Computed values

Task: estimate the PBEsol+U result for a substitutional copper impurity at the titanium site in α-PbO2-type TiO$_2$ (1/8 substitution) (remark: doubtful: the moment doesn't fit the electron count, so bands are partly filled on this k-mesh).
Answer: net spin moment of the cell 1.239 μB and largest spin moment on one atom 0.875 μB

Task: estimate the rev-vdW-DF2 result for NiCo$_3$ (Pmmn) (remark: doubtful: it includes the strain energy of another functional's geometry).
Answer: formation energy -0.02 eV/atom

Q: What does AM05 give for a neutral phosphorus antisite on the arsenic site (site 1 of 5) in Ga$_6$InP$_2$As$_5$ (Imm2) (28-site supercell, all Δμ = 0 relative to the elemental phases) (remark: doubtful: it includes the strain energy of another functional's geometry)?
A: The formation energy is -0.10 eV.

Task: estimate the EAM (force field) result for Ni$_8$PtCo$_2$ (C2/m).
Answer: lowest optical phonon at the zone centre (negative if imaginary) 105.8 cm⁻¹

Q: What does WC give for the (110) surface of La2PtAs (Cmcm) (8.1 Å film)?
A: The density of states within about 0.2 eV of the Fermi level is 0.724 states/eV per atom.

Task: estimate the optPBE-vdW result for Ni substituting for Ir in FeIr4Co3 (C2/m) (1 in 16) (remark: doubtful: it includes the strain energy of another functional's geometry).
Answer: substitution energy 0.31 eV

Task: estimate the HSE result for a neutral oxygen interstitial in Cu$_3$Ni (P4/mmm) (calculated in a cell of 32 atoms).
Answer: density of states within about 0.4 eV of the Fermi level 0.332 states/eV per atom

Q: What does MS-PBEl give for a neutral sulfur antisite on the platinum site (next to 3 S, 1 Se and 2 Te) in Pt$_2$S$_2$SeTe (Cm) (calculated in a cell of 36 atoms)?
A: The density of states within about 0.4 eV of the Fermi level is 0.200 states/eV per atom.

Q: What does GGA-PBEsol give for Ca2PtPd (Fm-3m)?
A: The volume is 20.4 Å³/atom.

Task: estimate the r²SCAN result for the (10-10) surface of LiC6 (P6/mmm) (3.7 Å film).
Answer: surface energy 3.78 J/m2

Task: estimate the optPBE-vdW result for the (100) surface of La3AuAg3 (Imm2) (9.3 Å film).
Answer: density of states within about 0.2 eV of the Fermi level 0.916 states/eV per atom

Task: estimate the r²SCAN result for a substitutional tin impurity at the cadmium site in CdSiP$_2$ (I$\bar{4}$2d) (1/8 substitution) (remark: doubtful).
Answer: net spin moment of the cell 0.222 μB and largest spin moment on one atom 0.036 μB

Task: estimate the GGA-PBEsol result for a substitutional aluminum impurity at the iron site in Ga$_5$Fe (I4/mcm) (1/8 substitution).
Answer: density of states within about 0.4 eV of the Fermi level 0.566 states/eV per atom, spin polarisation near the Fermi level -10.32 % and largest spin moment on one atom 0.395 μB

Task: estimate the HSE result for the (11-20) surface of MgCd3S3Se (P3m1) (8.3 Å film).
Answer: computed band gap 2.90 eV

Q: What does DFT-LDA give for MnMgP (P4/nmm)?
A: The density of states within about 0.4 eV of the Fermi level is 0.570 states/eV per atom, the spin polarisation near the Fermi level is -5.41 % and the largest spin moment on one atom is 1.904 μB.

Task: estimate the MS1 result for FeMg$_2$O$_4$ (Fddd).
Answer: density of states within about 0.4 eV of the Fermi level 0.379 states/eV per atom, spin polarisation near the Fermi level 99.99 % and largest spin moment on one atom 3.440 μB

Q: What does GGA-PBEsol give for the (001) surface of TiTa2W8 (C2/m) (13.7 Å film)?
A: The work function is 4.06 eV.

Task: estimate the r2SCAN+D3(BJ)-ATM result for the (010) surface plane of CaBaSi (Pnma) (t$_{film}$ = 12.5 Å).
Answer: surface energy 0.83 J/m2

Q: What does evGW0@r2SCAN give for MgCa$_2$O$_3$ (Immm)?
A: The computed band gap is 6.50 eV.

Q: What does N12 give for the (010) surface plane of AlCuNi (Cmcm) (t$_{film}$ = 5.9 Å)?
A: The work function is 4.34 eV.

Q: What does r2SCAN+D3(BJ) give for a substitutional chlorine impurity at the sulfur site in MoWS$_2$Se$_2$ (P$\bar{6}$m2) (1/8 substitution)?
A: The lattice constant a is 3.249 Å, the lattice constant c is 12.67 Å, the mean distance from the doped site to its 3 nearest neighbours is 2.532 Å and the change in volume per atom is 0.853 %.

Task: estimate the r²SCAN result for HgCd$_4$S$_3$Te$_2$ (Cm).
Answer: lattice constant a 7.536 Å, lattice constant b 4.349 Å and lattice constant c 18.00 Å

Q: What does r2SCAN+rVV10 give for a 2D slab of GaInSSe$_2$ (R3m) (2L) (remark: doubtful)?
A: The work function is 4.03 eV.

Q: What does HSE give for a neutral titanium antisite on the tungsten site in WTi$_2$ (P$\bar{3}$m1) (27-atom cell, Ti-rich growth conditions) (remark: doubtful: it includes the strain energy of another functional's geometry)?
A: The formation energy is 0.38 eV.

Task: estimate the BEEF-vdW result for a substitutional antimony impurity at the silicon site (site 5 of 5) in Nb$_3$Si$_5$C$_8$ (P3m1) (6.67% Sb doping).
Answer: density of states within about 0.4 eV of the Fermi level 0.354 states/eV per atom

Task: estimate the v2-sregTM result for a sheet of MnSnSe4 (C2/m) (1 layer) (remark: doubtful).
Answer: work function 5.82 eV

Q: What does r²SCAN give for Ag substituting for Pd (next to 4 Cu, 4 In and 3 Ni) in PdNiCuIn2 (P3m1) (16.7% Ag)?
A: The density of states within about 0.4 eV of the Fermi level is 0.459 states/eV per atom.

Q: What does optB88-vdW give for a substitutional bismuth impurity at the yttrium site (12-fold site) in YSi$_3$ (I4/mmm) (1/8 substitution)?
A: The density of states within about 0.4 eV of the Fermi level is 0.393 states/eV per atom.

Q: What does SevenNet-l3i5 (machine-learned potential) give for CoZr$_3$Si$_2$ (Pnma) (remark: without LO-TO splitting)?
A: The highest zone-center phonon frequency is 362 cm-1.

Task: estimate the HSE result for a substitutional silicon impurity at the bismuth site (site 2 of 3) in Bi$_3$SbTe$_6$ (P2$_1$/m) (1/12 substitution) (remark: doubtful: it includes the strain energy of another functional's geometry).
Answer: substitution energy 1.49 eV

Task: estimate the GGA-PBEsol result for the (11$\bar{2}$0) surface plane of HfBaAs$_2$ (P6$_3$/mmc) (t$_{film}$ = 6.0 Å).
Answer: surface energy 0.96 J/m2

Q: What does vdW-DF-cx give for HfCoAl (P31m)?
A: The density of states within about 0.4 eV of the Fermi level is 0.707 states/eV per atom.